compound, space group, system, theory, remark, result
GaN(0001) with three Cl for every four top Ga atoms, -, "ligand transfer Cl* + Al(CH3)3 → CH3* + AlCl(CH3)2, which hands CH3 to a top Ga atom (originally bonded to 3 N and 2 Cl), surface unit cell of 1.05 nm²", rev-vdW-DF2//r²SCAN+rVV10, not checked against measurements; other bonds change too; the polar slab has an unscreened field, reaction energy (from the separated reactants to the separated products) -0.59 eV; desorption energy of the gaseous product 0.20 eV
Σ5 (210)[001] symmetric tilt GB in CsCl-type RuAl with Co on Ru sites, -, boundary loaded with 2.51 solute atoms per nm², LDA + Landauer transport, the same calculation in r2SCAN missed its lab check on pure metals' clean boundaries; the functionals differ widely on the added resistance; what a magnetic solute adds depends strongly on the functional; may not be converged; its magnetic state is unsure, specific resistance added to the clean boundary's 0.15 fΩ m²; specific resistance 1.83 fΩ m²; mean electron reflection probability 71.1 %; Landauer conductance per area 0.3882 ×10¹⁵ S/m²
Ti at the coincidence heterointerface of Ir(111) on Si-terminated 3C-SiC(111), -, "solute coverage 1 atom per 0.77 nm², 4:3 coincidence cell, 30° rotation, SiC strained 1.9% and 1.9%", DFT (r2SCAN), "not checked against measurements; an idealized interface, with no sites tried inside the SiC; the conductor would break within itself first", free-surface segregation energy from a substitutional site in bulk Ir (negative if bound) (solute on the Ir fracture surface) -0.52 eV
amorphous gallium-zinc oxide (1:2 Ga:Zn), -, "Zn atom (bonded to 4 O; 3.07 Å from the defect) at an O vacancy holding one H (charge +1; as H on metal; the missing O was bonded to 4 Zn; nearest metals Zn at 1.7 Å, Zn at 2.0 Å, Zn at 2.2 Å, Zn at 2.7 Å and Zn at 3.2 Å)", DFT (r2SCAN), "not checked against measurements; a learned potential made the glass; without the cell's charged background, about 0.2 eV higher per unit of positive charge; with the core hole its sign may differ", initial-state Zn 1s binding-energy shift (relative to its element's mean in the defect-free film) 0.02 eV; initial-state Zn 1s binding-energy shift (relative to the same atom without the defect) -0.05 eV
InP, "F4̄3m, #216", "ordered alloy with Ge substituting for 1 of 8 In atoms, In₇GeP₈ (F4̄3m), uncharged cell", DFT (r2SCAN), -, mean lattice constant a (of the host's cell) 5.882 Å
gaseous ScCl2(OtBu), -, name: (tert-butoxo)dichloroscandium, binary-encounter-Bethe (BEB) theory on G0W0 levels//ωB97X-D3(BJ), not checked against measurements, total electron-impact ionization cross section at 12 eV 0.351 Å²; total electron-impact ionization cross section at 15 eV 3.08 Å²; total electron-impact ionization cross section at 20 eV 8.52 Å²; total electron-impact ionization cross section at 30 eV 16.0 Å²; total electron-impact ionization cross section at 50 eV 22.1 Å²; total electron-impact ionization cross section at 70 eV 23.4 Å²
short-circuited TiN(111)/Pca2_1-Hf₀.₅Zr₀.₅O₂(001)/TiN(111) heterostructure with each electrode terminated by its N plane, -, "8 cation planes (ordered alloy), rock-salt TiN under strain to fit the film, abrupt single-domain interfaces, polarization taken relative to cubic fluorite, top interface missing 1/2 O per outermost cation, polarized away from the top interface", TASK on r²SCAN+rVV10 geometries, not checked against measurements, out-of-plane electric field in the film (negative if it opposes the polarization) 11.5 MV/cm
intergranular diffusion of zirconium along the Σ3(112)[11̄0] symmetrical tilt boundary of bcc molybdenum, -, -, DFT (r2SCAN), this method missed its lab check, segregation energy from its most stable site in bulk Mo (negative if bound) -0.06 eV
θ-Al₂O₃, "C2/m, #12", "substitutional Mg impurity at the Al site neighboring a substitutional Si impurity at the Al site (MgAl–SiAl), charge +1, spin 1/2, on the Al site with 4 O at a mean 1.77 Å and the Al site with 6 O at a mean 1.93 Å, about C1 symmetry, nucleus: Si with 4 O at 1.62 to 1.67 Å, part of the defect, 4.38 Å from the atom with the most spin", hybrid DFT (HSE06), "HSE06, which gave the structure, may spread the hole too far; the isotropic part lacks core polarization", isotropic ²⁹Si hyperfine coupling a 0.16 MHz; axial ²⁹Si hyperfine coupling b (A∥ = a + 2b) -0.22 MHz
SiCl₄* → SiCl₃* + Cl* on the Si-terminated NiSi₂(111) surface with 3.5 CH₃/nm² preadsorbed, -, 1.15 nm² surface supercell, optB88-vdW//rev-vdW-DF2, the same calculation in rev-vdW-DF2 missed its lab check on clean surfaces' barriers; the saddle is mainly another motion than the bond's breaking, "activation barrier from the adsorbed reactant 0.88 eV; reverse activation barrier from the separately adsorbed products 1.78 eV; energy of the transition state relative to the gas-phase reactant 0.28 eV; energy of the transition state less that on the clean surface, both relative to the gas 0.18 eV"
oxidation of the Ge-Ge bond in the Ge(GeH₃)₃-GeH₃ cluster (a model for germanium) by H₂O₂ in the presence of HCl in aqueous medium, -, "+3 explicit H2O, [preassociated etchant] = 1 M, one-step oxidation", LC-ωPBE-D3(BJ)/SMD//B3LYP-D4, this method missed its lab check; the change with temperature is unreliable; ωB97M-V's barriers for Ge and SiGe are far above those from measured etch rates, "log10 of the Eyring rate per bond in s⁻¹ (80 °C, 1 mol/L of preassociated etchant) -14.1"
CO₂* → CO* + O* on Ir(211) with 9.1 × 10¹⁴ O atoms/cm² present beforehand, -, 1.09 nm² surface supercell, harmonic transition-state theory on RPBE//rev-vdW-DF2, "the layer has a lower arrangement that the search missed; the layer rearranges into a higher form than its reference, and a lower one may exist; the search may have missed a lower arrangement of the layer", "log10 of the reaction probability per collision from the gas (300 °C, if the layer doesn't block it) -23.3"
rupture of the Si–N linkage of Si(NHSiH₃)₂(NH₂)–NH₂ (a molecular model of silicon nitride) by H₃PO₄ and H₃O⁺ acting together in water, -, "3 additional explicit water molecules, 1 M preassociated etchant, associative pathway", PBE0-D3(BJ)/SMD//B3LYP-D4, this method missed its lab check; the change with temperature is unreliable; ωB97M-V's Si-N barriers are far below those from measured etch rates, "log10 of the Eyring rate per bond in s⁻¹ (80 °C, 1 mol/L of preassociated etchant) 8.9; log10 of the Eyring rate per bond in s⁻¹ (160 °C, 1 mol/L of preassociated etchant) 9.9"
"hydroxylated α-cristobalite SiO₂(101) (single silanols, 4.9 OH/nm²)", -, "band of the Si-O stretch of O bonded to Ru and Si (mixed with the motion of the slab's own bonds; one mode per cell) at the reacting site after the step O-H* + Ru(EtCp)(dmpd) → O-Ru(dmpd)* + EtCpH (dmpd = 2,4-dimethylpentadienyl), 1.6 nm² supercell", rev-vdW-DF2, such values missed their lab check in r2SCAN+rVV10; the product may have lower forms, harmonic wavenumber 1042 cm-1
interstitial C near the interface of Al2O3 on 4H-SiC(0001), -, "1.0 Å into the amorphous Al2O3 from interface 1, the Si face, (0001), of 4H-SiC against Al2O3, bonded to 1 O + 1 Si at charge +2, bonded to 1 Al + 1 H + 1 O + 1 Si at charge -2", DFT (r2SCAN), one site in one model; includes a wider rearrangement of the stack; the defect moves or rebonds away from this site; the same calculation in HSE06 missed its lab check, effective correlation energy U (charge 0) 0.47 eV
bare W(110), -, "C atom (bonded to H and 2 C, and to 2 W of the surface) of intact adsorbed ZrCp(NMe2)3, coverage 0.88 per nm²", PBEsol ΔSCF on r²SCAN+rVV10 geometries, "its lab check passed, but had no case like this; partly dissociated, with a bond stretched by over 18%", "core-level C 1s binding energy (from the Fermi level, calibrated to one measured line) 284.77 eV"
amorphous indium-zinc oxide (2:1 In:Zn), -, "O atom (bonded to 4 In; 2.80 Å from the defect) at an O vacancy with one H 2.7 Å away (charge -1; as H on metal; the missing O was bonded to 3 In and 1 Zn; the metals nearest to the vacant site are In at 1.5 Å, In at 2.1 Å, Zn at 2.2 Å, In at 2.4 Å and In at 3.7 Å)", DFT (r2SCAN), "such values missed their lab check; a learned potential made the glass; it may ionize in a larger cell; metals trap two of the electrons, and in HSE06 such forms are almost never as stable as charge +1", quadrupole coupling C_Q of ¹⁷O 2.86 MHz; field-gradient asymmetry η 0.57
tetragonal HfSiO₄, "I4₁/amd, #141", substitutional Cd impurity at the Si site (CdSi), r²SCAN with HSE06 band edges, a further charge may be stable, highest stable charge 2 e; lowest stable charge -4 e
interstitial O near the interface of amorphous Al2O3 on amorphous SiO2, -, "0.5 Å into the amorphous Al2O3 from interface 2, bonded to 1 O + 1 Si at charge +1, bonded to 1 Al + 1 Si at charge -2", hybrid DFT (HSE06), one site in one model, "net spin moment (charge state +1) 1 μB; length of the O atom's shortest bond, to O (charge state +1) 1.307 Å; intrinsic atomic orbital (IAO) charge of the O atom (charge state +1) -0.22 e; largest Hirshfeld spin of one atom, on O (charge state +1) 0.54 μB"
solid Ni(thd)2(phen), -, "molecular crystal, space group P-1, 2 formula units per primitive cell, an ordered model of a disordered crystal", r²SCAN-D4//rev-vdW-DF2, the same calculation in rev-vdW-DF2 missed its lab check on differences between like compounds, static sublimation energy (no vibrations) 169.3 kJ/mol; sublimation enthalpy at 298 K (estimated as the static energy minus 2RT) 164.4 kJ/mol; D4 dispersion part of the static sublimation energy 120.4 kJ/mol
the reaction H2O2* → 2 OH* on Rh(111) precovered with 1.9 (Cp) per nm², -, 1.57 nm² cell, optB88-vdW//rev-vdW-DF2, the same calculation in rev-vdW-DF2 missed its lab check on clean surfaces' barriers; the clean surface's value is doubtful; the clean surface's cell may differ in width, "energy of the transition state less that on the clean surface, both relative to the gas -0.13 eV"
gaseous B(NMe3), -, name: (trimethylamine)boron, binary-encounter-Bethe (BEB) theory on G0W0 levels//ωB97X-D3(BJ), not checked against measurements, total electron-impact ionization cross section at 8 eV 0.945 Å²; total electron-impact ionization cross section at 10 eV 1.93 Å²; total electron-impact ionization cross section at 12 eV 2.78 Å²; total electron-impact ionization cross section at 15 eV 3.96 Å²; total electron-impact ionization cross section at 20 eV 6.74 Å²; total electron-impact ionization cross section at 30 eV 10.9 Å²
F⁻-induced Si–N bond scission in Si(NH₂)₃-NH₂ (a cluster representing silicon nitride) in water, -, "etchant 1 mol dm⁻³, 1 additional explicit solvent water, associative mechanism", DLPNO-CCSD(T)/CBS//B3LYP-D4 plus ωB97M-V/SMD solvation, this method missed its lab check; with so few waters the barrier may be far off; ωB97M-V's Si-N barriers are far below those from measured etch rates, "Gibbs energy barrier at 25 °C (largest rise from the reactants or any minimum reached first) 54.7 kJ/mol; log10 of the Eyring rate per bond in s⁻¹ (25 °C, 1 mol/L of etchant) 3.2"
gaseous P(OH)2, -, name: dihydroxophosphorus, binary-encounter-Bethe (BEB) theory on G0W0 levels//ωB97X-D3(BJ), not checked against measurements, total electron-impact ionization cross section at 50 eV 6.85 Å²; total electron-impact ionization cross section at 70 eV 7.37 Å²; total electron-impact ionization cross section at 100 eV 7.31 Å²; total electron-impact ionization cross section at 200 eV 5.98 Å²; total electron-impact ionization cross section at 500 eV 3.60 Å²; total electron-impact ionization cross section at 1000 eV 2.20 Å²